{"formula": "gaseous Ru(allyl)Cl(CO)2", "case": "name: (allyl)dicarbonylchlororuthenium", "xc": "binary-encounter-Bethe (BEB) theory on G0W0 levels//ωB97X-D3(BJ)", "remark": "not checked against measurements", "10 eV total electron ionisation (EI) cross-section [Å²]": 0.292, "12 eV total electron ionisation (EI) cross-section [Å²]": 1.51, "15 eV total electron ionisation (EI) cross-section [Å²]": 4.01, "20 eV total electron ionisation (EI) cross-section [Å²]": 8.73, "30 eV total electron ionisation (EI) cross-section [Å²]": 16.0, "50 eV total electron ionisation (EI) cross-section [Å²]": 21.9}
{"formula": "gaseous AlMe2(NEtMe)", "case": "name: (ethylmethylamido)dimethylaluminium", "xc": "binary-encounter-Bethe (BEB) theory on G0W0 levels//ωB97X-D3(BJ)", "remark": "not checked against measurements", "10 eV total electron ionisation (EI) cross-section [Å²]": 0.280, "12 eV total electron ionisation (EI) cross-section [Å²]": 0.998, "15 eV total electron ionisation (EI) cross-section [Å²]": 3.20, "20 eV total electron ionisation (EI) cross-section [Å²]": 8.21, "30 eV total electron ionisation (EI) cross-section [Å²]": 15.2, "50 eV total electron ionisation (EI) cross-section [Å²]": 20.5}
{"formula": "gaseous MoCl4(NMe2)", "case": "name: tetrachloro(dimethylamido)molybdenum", "xc": "binary-encounter-Bethe (BEB) theory on G0W0 levels//ωB97X-D3(BJ)", "remark": "not checked against measurements", "10 eV total electron ionisation (EI) cross-section [Å²]": 0.0755, "12 eV total electron ionisation (EI) cross-section [Å²]": 1.01, "15 eV total electron ionisation (EI) cross-section [Å²]": 4.54, "20 eV total electron ionisation (EI) cross-section [Å²]": 11.0, "30 eV total electron ionisation (EI) cross-section [Å²]": 19.7, "50 eV total electron ionisation (EI) cross-section [Å²]": 26.4}
{"formula": "gaseous Zn(O2CH)", "case": "name: (formato)zinc", "xc": "binary-encounter-Bethe (BEB) theory on G0W0 levels//ωB97X-D3(BJ)", "remark": "not checked against measurements", "10 eV total electron ionisation (EI) cross-section [Å²]": 0.168, "12 eV total electron ionisation (EI) cross-section [Å²]": 0.450, "15 eV total electron ionisation (EI) cross-section [Å²]": 1.20, "20 eV total electron ionisation (EI) cross-section [Å²]": 2.61, "30 eV total electron ionisation (EI) cross-section [Å²]": 4.91, "50 eV total electron ionisation (EI) cross-section [Å²]": 7.14}
{"formula": "gaseous ZrCl3(dmp)", "case": "name: trichloro(3-dimethylaminopropyl)zirconium", "xc": "binary-encounter-Bethe (BEB) theory on G0W0 levels//ωB97X-D3(BJ)", "remark": "not checked against measurements", "10 eV total electron ionisation (EI) cross-section [Å²]": 0.0931, "12 eV total electron ionisation (EI) cross-section [Å²]": 0.857, "15 eV total electron ionisation (EI) cross-section [Å²]": 4.77, "20 eV total electron ionisation (EI) cross-section [Å²]": 12.0, "30 eV total electron ionisation (EI) cross-section [Å²]": 22.1, "50 eV total electron ionisation (EI) cross-section [Å²]": 30.1}
{"formula": "gaseous RhCl(PF3)2", "case": "name: chlorobis(trifluorophosphine)rhodium", "xc": "binary-encounter-Bethe (BEB) theory on Hartree-Fock orbitals with an ωB97M-V threshold", "remark": "not checked against measurements", "10 eV total electron ionisation (EI) cross-section [Å²]": 0.0799}
{"formula": "gaseous InMe2(CH2SiMe3)", "case": "name: dimethyl(trimethylsilylmethyl)indium", "xc": "binary-encounter-Bethe (BEB) theory on G0W0 levels//ωB97X-D3(BJ)", "remark": "not checked against measurements", "10 eV total electron ionisation (EI) cross-section [Å²]": 0.355, "12 eV total electron ionisation (EI) cross-section [Å²]": 1.44, "15 eV total electron ionisation (EI) cross-section [Å²]": 4.42, "20 eV total electron ionisation (EI) cross-section [Å²]": 10.9, "30 eV total electron ionisation (EI) cross-section [Å²]": 19.8, "50 eV total electron ionisation (EI) cross-section [Å²]": 26.6}
{"formula": "gaseous VO(OH)", "case": "name: hydroxooxovanadium", "xc": "binary-encounter-Bethe (BEB) theory on Hartree-Fock orbitals with an ωB97M-V threshold", "remark": "not checked against measurements", "10 eV total electron ionisation (EI) cross-section [Å²]": 0.0905, "12 eV total electron ionisation (EI) cross-section [Å²]": 0.294}